First-principles data

ωB97M-V without VV10//ωB97X-D3(BJ) run on gaseous SiF3(OMe), name: trifluoro(methoxy)silane finished: μ_tot = 2.47 D
PBE0-D3(BJ) run on gaseous ZnMe(nPr) finished: dipole moment of the molecule, μ = 0.26 D, HOMO energy level = -6.80 eV, theoretical HOMO–LUMO gap = 6.49 eV, ZPVE = 336.3 kJ mol⁻¹, standard absolute molar entropy, 298 K = 379 J/(mol K), harmonic wavenumber of the most intense infrared absorption = 3023 cm⁻¹
scalar-relativistic r²SCAN run on isolated neutral Ni–Ag diatomic system, μ < 0 if Ag is δ−, lowest-energy electronic solution found finished: dipole moment μ at an interatomic distance of 0.7 Å = 1.76 D, dipole moment μ at an interatomic distance of 0.8 Å = 1.97 D, dipole moment μ at an interatomic distance of 0.9 Å = 2.09 D, dipole moment μ at an interatomic distance of 1 Å = 2.00 D, dipole moment μ at an interatomic distance of 1.1 Å = 1.47 D, dipole moment μ at an interatomic distance of 1.2 Å = 0.66 D
PBE0-D3(BJ) run on gaseous BMe2I finished: dipole moment of the molecule, μ = 1.95 D, HOMO energy level = -7.23 eV, theoretical HOMO–LUMO gap = 6.09 eV, ZPVE = 202.5 kJ mol⁻¹, standard absolute molar entropy, 298 K = 340 J/(mol K), harmonic wavenumber of the most intense infrared absorption = 1054 cm⁻¹
scalar-relativistic r²SCAN run on an isolated pair of neutral Hf and Re atoms, lowest electronic state found, positive if the Re end is positive finished: dipole moment μ at an interatomic distance of 1.6 Å = -2.06 D, dipole moment μ at an interatomic distance of 1.8 Å = -1.52 D, dipole moment μ at an interatomic distance of 2 Å = -1.95 D
ωB97X-D3(BJ) run on gaseous Ir(SiH3)(cod), cod: 1,5-cyclooctadiene finished: μ_tot = 4.33 D
scalar-relativistic r²SCAN run on isolated neutral Mg–Br diatomic system, μ < 0 if Br is δ−, lowest-energy electronic solution found (remark: the basis may hold a barely bound electron too tightly) finished: dipole moment μ at an interatomic distance of 0.6 Å = 1.55 D
scalar-relativistic r²SCAN run on an isolated pair of neutral Li and Ge atoms, lowest electronic state found, positive if the Ge end is positive finished: dipole moment μ at an interatomic distance of 0.7 Å = -1.86 D, dipole moment μ at an interatomic distance of 0.8 Å = -1.77 D, dipole moment μ at an interatomic distance of 0.9 Å = -1.73 D, dipole moment μ at an interatomic distance of 1 Å = -1.71 D, dipole moment μ at an interatomic distance of 1.1 Å = -1.71 D, dipole moment μ at an interatomic distance of 1.2 Å = -1.74 D
ωB97M-V without VV10//ωB97X-D3(BJ) run on gaseous Co(C2H4)2, name: bis(ethylene)cobalt (remark: spin-contaminated) finished: μ_tot = 0.00 D
rev-vdW-DF2 run on gaseous Cu2(C10H19N2)2 (C10H19N2 has SMILES CC(C)(C)N=C1CCC(C)(C)[N-]1), from the crystal with space group P21/c, 2 formula units per primitive cell finished: total dipole moment μ_tot = 0.00 D, harmonic wavenumber of the lowest-frequency vibrational mode = 11 cm⁻¹, average Cu–N bond length = 1.874 Å, mean bridged Cu-Cu distance = 2.461 Å
scalar-relativistic r²SCAN run on isolated neutral N–O diatomic system, μ < 0 if O is δ−, lowest-energy electronic solution found finished: dipole moment μ at an interatomic distance of 0.05 Å = -0.08 D, dipole moment μ at an interatomic distance of 0.07 Å = -0.17 D, dipole moment μ at an interatomic distance of 0.1 Å = -0.32 D, dipole moment μ at an interatomic distance of 0.125 Å = -0.42 D, dipole moment μ at an interatomic distance of 0.15 Å = -0.18 D, dipole moment μ at an interatomic distance of 0.2 Å = -0.32 D
ωB97X-D3(BJ) run on gaseous TaBr5 finished: μ_tot = 0.01 D
scalar-relativistic r²SCAN run on isolated neutral Mg–Xe diatomic system, μ < 0 if Xe is δ−, lowest-energy electronic solution found finished: dipole moment μ at an interatomic distance of 0.5 Å = -0.09 D, dipole moment μ at an interatomic distance of 0.6 Å = 2.40 D, dipole moment μ at an interatomic distance of 0.7 Å = 5.04 D, dipole moment μ at an interatomic distance of 0.8 Å = 5.55 D, dipole moment μ at an interatomic distance of 0.9 Å = 5.36 D, dipole moment μ at an interatomic distance of 1 Å = 5.09 D
ωB97M-V without VV10//ωB97X-D3(BJ) run on gaseous ScOF, name: fluorooxoscandium finished: μ_tot = 6.53 D
PBE0-D3(BJ) run on gaseous Li(OH) finished: dipole moment of the molecule, μ = 4.50 D, HOMO energy level = -6.29 eV, theoretical HOMO–LUMO gap = 5.39 eV, ZPVE = 33.9 kJ mol⁻¹, standard absolute molar entropy, 298 K = 211 J/(mol K), harmonic wavenumber of the most intense infrared absorption = 326 cm⁻¹
scalar-relativistic r²SCAN run on isolated neutral Sr–Y diatomic system, μ < 0 if Y is δ−, lowest-energy electronic solution found finished: dipole moment μ at an interatomic distance of 1.3 Å = -0.09 D, dipole moment μ at an interatomic distance of 1.4 Å = -0.17 D, dipole moment μ at an interatomic distance of 1.5 Å = -0.30 D, dipole moment μ at an interatomic distance of 1.6 Å = -0.51 D, dipole moment μ at an interatomic distance of 1.8 Å = -0.95 D, dipole moment μ at an interatomic distance of 2 Å = -1.34 D
PBE0-D3(BJ) run on gaseous CrCl finished: dipole moment of the molecule, μ = 5.22 D, HOMO energy level = -6.07 eV, theoretical HOMO–LUMO gap = 3.39 eV, ZPVE = 2.4 kJ mol⁻¹, standard absolute molar entropy, 298 K = 251 J/(mol K), harmonic wavenumber of the most intense infrared absorption = 400 cm⁻¹
PBE0-D3(BJ) run on gaseous Pt(EtCp)2 finished: dipole moment of the molecule, μ = 0.39 D, HOMO energy level = -4.98 eV, theoretical HOMO–LUMO gap = 3.48 eV, ZPVE = 734.3 kJ mol⁻¹, standard absolute molar entropy, 298 K = 522 J/(mol K), harmonic wavenumber of the most intense infrared absorption = 3127 cm⁻¹
scalar-relativistic r²SCAN run on isolated neutral Li–Ir diatomic system, μ < 0 if Ir is δ−, lowest-energy electronic solution found finished: dipole moment μ at an interatomic distance of 1.5 Å = -2.79 D, dipole moment μ at an interatomic distance of 1.6 Å = -3.19 D, dipole moment μ at an interatomic distance of 1.8 Å = -3.86 D, dipole moment μ at an interatomic distance of 2 Å = -4.32 D
PBE0-D3(BJ) run on gaseous Mn(allyl)2 (remark: a ground state's spin is unsure) finished: dipole moment of the molecule, μ = 1.02 D, HOMO energy level = -4.87 eV, theoretical HOMO–LUMO gap = 3.68 eV, ZPVE = 364.1 kJ mol⁻¹, standard absolute molar entropy, 298 K = 383 J/(mol K), harmonic wavenumber of the most intense infrared absorption = 1568 cm⁻¹
rev-vdW-DF2 run on gaseous Al(C7H19Si2)2(C5H11Si) (C7H19Si2 has SMILES C[Si](C)(C)[CH-][Si](C)(C)C, C5H11Si has SMILES [CH-]=C[Si](C)(C)C), from the crystal with space group P-1, 2 formula units per primitive cell finished: total dipole moment μ_tot = 0.07 D, average Al–C bond length = 1.963 Å
ωB97X-D3(BJ) run on gaseous GaHF2 finished: μ_tot = 2.55 D
scalar-relativistic r²SCAN run on isolated neutral Rh–W diatomic system, μ < 0 if W is δ−, lowest-energy electronic solution found finished: dipole moment μ at an interatomic distance of 1.5 Å = 0.76 D, dipole moment μ at an interatomic distance of 1.6 Å = 1.10 D, dipole moment μ at an interatomic distance of 1.8 Å = 1.58 D, dipole moment μ at an interatomic distance of 2 Å = 1.38 D
ωB97X-D3(BJ) run on gaseous W(OSi(OSiH3)3)Cl4 finished: μ_tot = 2.88 D